DFT results

cubic Y2O3 in Ia-3, Hf on Y's site next to Hf on Y's site, charge -1, spin 1/2, on the Y site with 6 O at a mean 2.28 Å and the Y site with 6 O at a mean 2.28 Å, about C1 symmetry, nucleus: Y with 6 O at 2.28 to 2.36 Å, 3.84 Å from the atom with the most spin | DD-PBE0 on HSE06 geometries (remark: hardly checked against measurements for such a metal; the orbital term is left out, and may be large; the isotropic part lacks core polarization) | isotropic part of the ⁸⁹Y hyperfine tensor -28.3 MHz | axial component b of the ⁸⁹Y hyperfine tensor (where A∥ = a + 2b) -1.69 MHz
complex of Pt(C2H5)Cl(CO)2 with Al(C2H5)2Cl formed when PtCl2(CO)2 and Al(C2H5)3 exchange ligands in the gas phase, spin multiplicity 1 | r2SCAN-D4//ωB97X-D3(BJ) (remark: not checked against measurements) | enthalpy change from the free reactants at 298 K -196.0 kJ/mol
orthorhombic PdSi (palladium monosilicide) in #62, freestanding 0.61-nm-diameter nanowire oriented along the [001] direction, 12 atoms per unit cell, composition Pd6Si6, T = 300 K, transport along the wire axis | PBEsol + non-self-consistent spin-orbit coupling on rescaled r2SCAN geometries (remark: not checked against measurements) | ballistic conductance Gb with EF shifted by -0.2 eV 1.97 G₀ | ballistic conductance Gb with EF shifted by -0.1 eV 1.15 G₀ | ballistic conductance Gb with EF shifted by +0.1 eV 1.05 G₀ | ballistic conductance Gb with EF shifted by +0.2 eV 1.01 G₀
amorphous In-Ga-Zn oxide (In:Ga:Zn = 1:4:1), O atom (neighbours Ga at 1.91 Å (which has 6 O), Zn at 1.99 Å (5 O), In at 2.10 Å (6 O)), defect-free, quenched sample 4 | r2SCAN ΔSCF (remark: not checked against measurements; a learned potential made the glass) | O 1s chemical shift in binding energy, referenced to the average of all O sites in the defect-free film -0.99 eV
β-silicon carbide, Ga substituting for Si, 3C polytype, charge 0, spin 1/2, about C3v symmetry, nucleus: Si with 4 C at 1.87 to 1.89 Å, 4.9 Å from the atom with the most spin, mean of 3 alike | r2SCAN on HSE06 geometries | N↑ − N↓ in the atom's Voronoi cell 0.006 electrons
bare Ru(0001), band of the symmetric Ru-N stretch of N bonded to two C and two Ru (mixed with the Ru-C stretch of CH2 bonded to N and Ru; one mode per cell) at the reacting site after the step NMe2* → MeN=CH2* + H* (earlier: NMe2 is adsorbed alone), 1.0 nm² cell | PBEsol (remark: not checked against measurements; the product may have lower forms) | IR band intensity per simulation cell (electric field along the surface normal) 0.1 km/mol
Si vacancy with added 4 H near the interface of HfO2/SiO2 on Si(001), 3.0 Å into the silicon from its upper (001) interface with SiO2 (interface 1) | HISS (remark: one site in one model; a nearby site is lower; a lower state of another sort isn't counted; not checked against measurements) | passivation energy relative to H2 molecules (negative if exothermic) with the Fermi level at Si midgap -4.05 eV
CoSi2(111) (bare, Si-Co-Si termination), surface Si atom (bonded to 3 Co, and to O of the adsorbate; 0.3 Å above the adsorbate-free surface's top heavy atom) beside intact adsorbed RuO4, surface coverage 0.91 nm⁻² | r2SCAN+rVV10 (remark: partly dissociated, with a bond stretched by over 18%; may be in another magnetic state; at best metastable, as a reacted form is lower; a bond of the surface opens) | shortest Si–Co bond 2.30 Å | largest bond length d(Si–Co) 2.40 Å | d(Si–O_ads) 1.63 Å
single Bi atom adsorbed on monolayer 1T-ZrS2 | transition-state theory on HSE06//r2SCAN+rVV10 (remark: the same calculation in r2SCAN+rVV10 missed its lab check on barriers; the prefactor is assumed, and may be tenfold off) | hopping rate per path in the easiest direction at 25 °C 1.9e+08 s⁻¹ | hopping rate per path in the easiest direction at 100 °C 1.9e+09 s⁻¹ | hopping rate per path in the easiest direction at 250 °C 2.9e+10 s⁻¹ | hopping rate per path in the easiest direction at 400 °C 1.4e+11 s⁻¹
fluorinated (-111) facet of m-ZrO2 carrying 18.0 F per nm², recoil ejection of F from the surface, outward normal impulse on the fluorine atom, bound to the surface via 2 zirconium neighbors and recessed 0.86 Å from the highest atom, recoil energy 8.146 eV, one trajectory in a 1.33 nm² cell at 0 K | r2SCAN molecular dynamics | magnetization integrated over the atomic spheres of the F at 65.6 fs 0.50 μB
IrAl(110)/O-terminated α-quartz SiO2(0001) coincidence interface with W substituted on Ir sites, substitution at the most open Ir site, coverage one solute per 1.27 nm², 10 and 6 surface cells matched, relative rotation 0°, SiO2 strained 1.4% and -0.6% | r2SCAN (remark: not checked against measurements; an idealized interface, with no sites tried inside the SiO2; the partner has distorted; the host has moments that may be an artifact) | segregation energy relative to a substitutional site in bulk IrAl (negative = favorable segregation) -2.88 eV
beta-silicon nitride, Hf substituting for Si complexed with O substituting for N, charge 0, spin 1/2, on the N site with 3 Si at a mean 1.73 Å, about Cs symmetry, nucleus: Si with 4 N at 1.68 to 1.76 Å, 2.95 Å from the atom with the most spin, mean of 2 alike | HSE06 (remark: this charge is never the stable one) | N↑ − N↓ in the atom's Voronoi cell 0.071 electrons | s contribution to the site's PAW-sphere spin magnetisation 0.001 electrons | integrated p spin density inside the atomic PAW sphere 0.008 electrons | integrated d spin density inside the atomic PAW sphere 0.014 electrons
magnesium solute at the Σ7 CSL symmetric tilt boundary (321)[-111] in fcc rhodium, solute coverage of one atom per 0.81 nm² | RPBE (remark: only its sign in r2SCAN was checked against measurements) | Rice-Wang change in work of separation per solute atom, solute left in its as-cleaved position (negative if embrittling) -0.19 eV
interstitial Ag in amorphous Al3O3N, net charge -1, mean of per-cell minimum-energy sites | r2SCAN (remark: a learned potential made the glass) | net atomic charge of Ag from Bader analysis -0.62 e | total magnetisation 0.0 μB
N3≡Ga• dangling bond near the SiO2/Al0.25Ga0.75N polar-face interfaces, 0.6 Å into the Al0.25Ga0.75N from interface 1, the metal face, (0001), of Al0.25Ga0.75N against SiO2, total charge 0, reaction: among the atoms of Ga-H + H2O, a step that breaks Ga-H, Ga-O and O-H and forms Al-O, Ga-O and H-H | r2SCAN + transition-state theory with a kT/h prefactor (remark: one path at one site in one model; a more direct path may be much lower; may include a change elsewhere in the stack; not checked against measurements) | log10(k_forward [s⁻¹]), ZPE included, at 125 °C -0.5 | log10(k_forward [s⁻¹]), ZPE included, at 400 °C 5.2 | log10 of the ZPE-corrected reverse rate constant in s⁻¹ at 125 °C 10.1 | log10 of the ZPE-corrected reverse rate constant in s⁻¹ at 400 °C 11.5
SiH2CH3 adsorbed on Si-terminated PtSi(011) (axes b < a < c) precovered with 3.8 CH2CHCH2 per nm², 1.58 nm² cell | r2SCAN+rVV10//rev-vdW-DF2 (remark: the same calculation in rev-vdW-DF2 missed its lab check on clean surfaces) | formation energy relative to CH4(g), SiH4(g) and H2(g) -0.29 eV | E_ads − E_ads(clean surface), positive if weaker 0.63 eV
HfSiO4 in I41/amd, Y on Hf's site next to interstitial H, charge -1, spin 1/2, about C1 symmetry, nucleus: Hf with 8 O at 2.09 to 2.33 Å, 4.07 Å from the atom with the most spin | HSE06 (remark: this charge is never the stable one; the isotropic part lacks core polarization) | ¹⁷⁷Hf HFC principal value Aii (lowest in magnitude) 17.9 MHz | intermediate-magnitude principal value of the ¹⁷⁷Hf hyperfine tensor 18.0 MHz | ¹⁷⁷Hf principal hyperfine coupling constant (largest in magnitude) 22.6 MHz
SiH4* → SiH3* + H* on Co/Si-terminated CoSi(100) with 3.4 preadsorbed CO per nm², surface cell area 1.17 nm² | harmonic transition-state theory on r2SCAN+rVV10//rev-vdW-DF2 (remark: the same calculation in rev-vdW-DF2 missed its lab check on clean surfaces' barriers; the slab's lower magnetic state isn't used) | log10 of the reverse rate coefficient in s⁻¹ per surface site at 300 °C, for unit coverages of the reacting species 8.7 | log10(reaction probability per collision from the gas) at 300 °C, site blocking by the layer ignored 0.0
gas-phase dissociative electron attachment e⁻ + In(NH2)(NHtBu)2 → In(NHtBu)2 + NH2⁻ | PBE0-D3(BJ)//ωB97X-D3(BJ) (remark: not checked against measurements) | thermodynamic threshold (T = 0 K) 2.33 eV
amorphous Ga2O3, Ga atom (bonded to 5 O; 3.27 Å from the defect) at an O vacancy holding two H (charge 0; as two H on metals; the missing O was bonded to 3 Ga; nearest metals Ga at 1.9 Å, Ga at 2.2 Å, Ga at 2.6 Å, Ga at 2.7 Å and Ga at 2.9 Å) | r2SCAN (remark: such values missed their lab check; a learned potential made the glass) | ⁷¹Ga quadrupolar coupling constant C_Q 11.7 MHz | EFG asymmetry parameter η 0.51
SiO2 (amorphous, 4.1 surface OH per nm²), Sb atom (in C2H6NSb; bonded to N, and to 2 O of the surface) of the adsorbed product of the step O-H* + O-Sb(NMe2)2* → (O)2Sb(NMe2)* + HNMe2 (earlier: Sb(NMe2)3 binds at O-H and loses NMe2 as HNMe2), surface coverage 0.69 nm⁻² | r2SCAN ΔSCF on r2SCAN+rVV10 geometries (remark: not checked against measurements; one small patch, and a learned potential made the glass; the surface is metastable, as it has a lower form; the product may have lower forms) | initial-state part of the Sb 3d5/2 shift (relative to Sb bonded to 3 N in gaseous Sb(NMe2)3) 1.55 eV
single cobalt adatom on Cu(111) whose surface layer is a quarter Cr | PBEsol (remark: not checked against measurements; the program warned about an electronic state; functionals disagree on its spin; the added element's arrangement is assumed) | lowest-barrier direction's hop activation energy 0.211 eV
amorphous InZnO_x (In/Zn = 1/1), Zn atom (bonded to 5 O; 3.56 Å from the defect) at an O vacancy with one H 4.2 Å away (charge +1; as H on metal; the missing O was bonded to 3 In and 1 Zn; the metals nearest to the vacant site are In at 2.0 Å, In at 2.3 Å, In at 2.5 Å, Zn at 2.6 Å and Zn at 2.6 Å) | r2SCAN (remark: not checked against measurements; a learned potential made the glass; without the cell's charged background, about 0.2 eV higher per unit of positive charge; with the core hole its sign may differ) | initial-state Zn 1s core-level shift (CLS) from the mean Zn binding energy in the defect-free film -0.16 eV | Zn 1s BE shift (initial state only, same atom, defective minus pristine) 0.10 eV
the sublimation VF5(s) → VF5(g), chain structure, space group Pnma, 8 formula units per primitive cell | PBE0-D4//rev-vdW-DF2 (remark: the same calculation in rev-vdW-DF2 missed its lab check on differences between like compounds) | molar sublimation enthalpy Δ_subH_m(298 K) 33.5 kJ/mol